At the PBE0 level, palmierite-type strontium phosphate shows a formation energy of -3.03 eV/atom. Experimentally, it has a formation enthalpy of -987.3 kcal/mol (298 K).
According to PET-OMat (a learned potential that was trained on PBE), at its own relaxed structure and not DFT's, hexagonal dinickel phosphide has a formation energy of -0.51 eV/atom. When it is measured, the formation enthalpy is -44 kcal/mol (298 K).
At the r2SCAN meta-GGA level, CsCl-type ZrRu shows a formation energy of -0.73 eV/atom. In experiments on it, the formation enthalpy is -150 kJ/mol (calorimetry).
At the GGA-PBEsol level, B3 beryllium selenide shows a formation energy of -0.80 eV/atom.
According to RPBE, TiBr4 [Pa-3] (remark: it relaxed far from the starting structure) has a formation energy of -1.31 eV/atom. Experiment gives it a formation enthalpy of -617.98 kJ/mol, or -1.281 eV/atom (298 K).
At the BLYP level, CaZnOS [P63mc] shows a formation energy of -1.99 eV/atom.
According to HSE06+D3, beta-gallium(III) selenide has a formation energy of -0.70 eV/atom. Experiment gives Ga2Se3 (cubic, F-43m) a formation enthalpy of -408.8 kJ/mol, or -0.8474 eV/atom (298 K).
According to revTPSS, Na2CdGe2S6 [Cc] has a formation energy of -0.72 eV/atom.
According to DFT-LDA, Sr2YTaO6 [P21/c] has a formation energy of -3.54 eV/atom.
At the r2SCAN+U level, rock-salt TmTe [Fm-3m] (4f electrons in the valence) shows a formation energy of -1.90 eV/atom.
According to RPBE, bertrandite Be4Si2O7(OH)2 has a formation energy of -2.32 eV/atom.
According to GGA-PBE, CuV2S4 [Fd-3m] has a formation energy of -0.78 eV/atom.